Simulation summary

hydroxylated α-cristobalite SiO$_{2}$(101) (4.9 OH/nm², single silanols), etch step H(g) → H (on the site's own Si), with the surface's Si-C parted (the first reaction of H• near the Si-O back bond of (*CH2)2(*O)SiF; CH2 in place of two of the site's O neighbours), 1.63 nm² supercell; RPBE//r²SCAN+rVV10 (remark: r2SCAN+rVV10 missed its lab check on barriers; another bond may react more easily; semilocal DFT tends to lower or remove radicals' barriers); ΔE‡ relative to the adsorbed reactants: 0.73 eV; TS energy relative to isolated reactants: 0.71 eV; reverse barrier height: 0.32 eV
amorphous oxide with a metal composition of In:Ga:Zn = 4:1:1, In atom (bonded to 5 O; 3.71 Å from the defect) at interstitial H (charge -1; as H on metal; nearest metals Zn at 1.7 Å, In at 1.9 Å, In at 3.1 Å, Zn at 3.2 Å and In at 3.2 Å); HSE06 on r²SCAN geometries (remark: such values missed their lab check, which had only other elements; a learned potential made the glass; usually not the lowest form at this charge); ¹¹⁵In quadrupole coupling C_Q (eQV_zz/h): -247 MHz
AlN in non-crystalline form, reaction Al-N + H2S → Al-SH + H-N of one molecule with one Al-N bond, scission of a representative 1.87 Å bond, with 4 N around the attacked aluminum and 3 Al around the leaving nitrogen, whose other bonds lie 110° and 114° from it; rev-vdW-DF2 on r²SCAN+rVV10 geometries (remark: the same calculation in r2SCAN+rVV10 missed its lab check on reaction energies; a learned potential made the glass; other bonds change too; the search is unsure in glasses with a metal; the molecule falls apart with no barrier; the attacked bond doesn't fully break); net reaction energy E$_{rxn}$ (reference: molecule in vacuum and empty glass matrix, negative values favorable): 3.49 eV
In-substituted Ti$_{5}$Si$_{3}$(0001) (one Si replaced in the terminating Si/Ti plane), In moves off-site on relaxation; r²SCAN+rVV10 on rescaled rev-vdW-DF2 geometries (remark: the same calculation in rev-vdW-DF2 missed its lab check on pure metals; the slab may have a lower magnetic state; reference state: run without spin, though it may be magnetic); solute segregation energy (zero at the corresponding site 5.1 Å deep, negative where this site is more stable): -1.05 eV